Calculated properties

Calculations on a freestanding sheet of Bi$_4$GeSe$_8$Sn in Cm (N = 2 layers) with PET-MAD-S 1.6+D3(BJ) (machine-learned potential) yield an energy of cleavage of 0.37 J m-2.
With rev-vdW-DF2, we obtain for a substitutional In impurity at the Sn site (site 3 of 3) in Se$_6$Sn$_5$ in C2/m (20% In doping) a DOS within ~0.4 eV of E$_F$ of 0.380 states/eV per atom.
Calculations on AsBaO$_6$Sb in P312 with PBEsol yield a bulk modulus B of 103 GPa.
Calculations on a freestanding sheet of In$_8$S$_2$Se$_3$Te$_3$ with PBEsol yield an E$_{vac}$ − E$_{CBM}$ of 4.23 eV.
Calculations on Ga$_2$PdY$_2$ in C2/m with vdW-DF-cx yield a DOS within ~0.4 eV of E$_F$ of 0.749 states/eV per atom.
With r2SCAN+D3(BJ), we obtain for a neutral Au antisite on the Mg site (11-fold site) in Au$_2$Mg$_4$Zn in R-3m (28 atoms per supercell) a DOS within ~0.4 eV of E$_F$ of 0.290 states/eV per atom.
With HSE06, we obtain for a neutral Ti antisite on the Hf site in HfN$_4$Ti$_4$ in I4/m (36 atoms per supercell) a DOS within ~0.4 eV of E$_F$ of 0.372 states/eV per atom.
Calculations on Ag$_2$CuInSe$_4$Ti in P-42m with PBEsol (remark: doubtful: the cell and its end members may not have kept one structure) yield an enthalpy of mixing ΔH$_{mix}$ from the P-43m end members Ag$_3$InTiSe$_4$ and Cu$_3$InTiSe$_4$ of -19.69 meV/atom.
With PBEsol0, we obtain for FLaMoO$_4$ in C2/m a calculated widest band gap in the vicinity of the Fermi level of 6.013 eV and a calculated electronic gap between occupied and empty levels of 6.013 eV.
With r2SCAN, we obtain for a substitutional As impurity at the Ge site in GeNiPd in P4/nmm (1 of 8 replaced) a DOS within ~0.4 eV of E$_F$ of 0.308 states/eV per atom.
With BEEF-vdW, we obtain for Cu$_3$SbTe$_4$ in Pmn2$_1$ a DOS within ~0.4 eV of E$_F$ of 0.422 states/eV per atom.
Calculations on a neutral missing Cl atom in rorisite (CaClF) in P4/nmm (biaxially strained by +1.2% in the (001) plane, cell of 24 atoms) with HSE06 yield a calculated widest band gap in the vicinity of the Fermi level of 4.944 eV, a calculated electronic gap between occupied and empty levels of 1.038 eV, a net spin magnetic moment per cell of 1 μB and a largest local magnetic moment (spin contribution) of 0.019 μB.
With PBEsol, we obtain for the (100) surface of Au3AgIn5 in I-4m2 (4.6 Å film) a specific surface energy of 0.66 J m-2.
Calculations on the (001) surface of Cl$_4$CrRb$_2$ in I4/mmm (7.9 Å thick) with r2SCAN yield a specific surface energy of 0.10 J m-2.
Calculations on the (001) surface of La$_3$PSe$_2$ in Immm (6.4 Å thick) with HSEsol (remark: doubtful) yield an E$_{vac}$ − E$_F$ of 2.55 eV.
With PBEsol, we obtain for the (101) surface of Rh$_5$W$_4$Zn in P4/mmm (5.4 Å thick) a DOS within ~0.2 eV of E$_F$ of 0.964 states/eV per atom.
Calculations on a neutral Sb antisite on the Sr site in Sb$_3$Sr$_4$ in I-43d (supercell of 28 atoms, under strontium-rich conditions) with HSE06 (remark: doubtful: it includes the strain energy of another functional's geometry) yield an E$_f$ of 4.28 eV.
Calculations on the (10-10) surface of AgPd$_2$RhSc$_4$ in R-3m (4.0 Å thick) with PBEsol yield a DOS within ~0.2 eV of E$_F$ of 0.795 states/eV per atom.
With HSE06, we obtain for a substitutional Bi impurity at the Se site (next to 1 Mo and 2 V) in MoSe$_4$V in Pmma (1 of 16 replaced) a net spin magnetic moment per cell of 4.979 μB, a largest local magnetic moment (spin contribution) of 1.642 μB, a DOS within ~0.4 eV of E$_F$ of 0.161 states/eV per atom and a near-E$_F$ spin polarization of -53.56 %.
Measurements on CdP2Sn (I-42d) find a band gap of 1.16 eV (chalcopyrite, 300 K, direct, undoped). Calculations on chalcopyrite CdP$_2$Sn in I-42d with DD-r2SCANH yield a calculated widest band gap in the vicinity of the Fermi level of 1.233 eV and a calculated electronic gap between occupied and empty levels of 1.233 eV.
With HSE06, we obtain for AgGa$_2$In$_2$Li$_2$NaS$_8$ in C2 (remark: doubtful: it includes the strain energy of another functional's geometry) an enthalpy of mixing ΔH$_{mix}$ from the I-4 end members NaLiInGaS$_4$ and LiAgInGaS$_4$ of 2.207 meV/atom.
With HISS, we obtain for the (311) surface of Ni3In in Pm-3m (6.7 Å film) a total magnetic moment per atom of 0.63 μB per atom.
Calculations on the (11-20) surface of Hg$_3$Te$_5$Zn$_2$ in R3m (4.5 Å thick) with HSE06 yield a calculated E$_g$^dir of 2.350 eV.
Calculations on the (110) surface of Al$_4$NiPtRu$_2$ in P4/mmm (4.3 Å thick) with r2SCAN yield an E$_{vac}$ − E$_F$ of 4.92 eV.